Calculated properties

When ZrNbAl4 (F-43m, No. 216) is calculated with DFT-r2SCAN, the bulk modulus B0 is 135 GPa. When Li3OsIr2 (P63/mmc) is calculated with DFT-r2SCAN, the bulk modulus B0 is 160 GPa. When ZrCo2Si4 (Cmcm, No. 63) is calculated with DFT-PBE, the bulk modulus B0 is 169 GPa. We ran DFT-r2SCAN on SmMnB2 (Pnma) and found that its bulk modulus B0 is 116 GPa. When Ni2Ga3Bi (R-3m) is calculated with DFT-r2SCAN, the bulk modulus B0 is 49 GPa. When TiMnP (P-62m, No. 189) is calculated with DFT-r2SCAN, the bulk modulus B0 is 131 GPa. We ran r²SCAN+rVV10 on K2PtZn (P-3m1) and found that its bulk modulus B0 is 26 GPa. When imiterite (Ag2HgS2) (P21/c) (no spin) is calculated with DFT-r2SCAN, the bulk modulus B0 is 61 GPa. We ran DFT-r2SCAN on Na2Au2In (P4/mbm, No. 127) and found that its bulk modulus B0 is 41 GPa. When La2Pt3Pb2Bi2 (I-4m2, No. 119) is calculated with r²SCAN+rVV10, the bulk modulus B0 is 85 GPa. We ran r²SCAN+U on cubic NaMn7O12 and found that its bulk modulus B0 is 201 GPa. We ran DFT-r2SCAN on BiRhSe (P2_13, No. 198) and found that its bulk modulus B0 is 112 GPa.